Computed values

MACE-MPA-0 (machine-learned potential) predicts that a Sb$_{\mathrm{S}}$ center in orthorhombic silver sulfide (Ag$_{2}$S) (Cmcm, orthorhombic) (substituted fraction x = 1/8) has a substitutional energy of 0.78 eV.
PBE predicts that a C$_{\mathrm{N}}$ center in orthorhombic Al$_{3}$NP$_{2}$ (C222, orthorhombic) (substituted fraction x = 1/4) (remark: doubtful: it includes the strain energy of another functional's geometry) has a substitutional energy of 2.56 eV.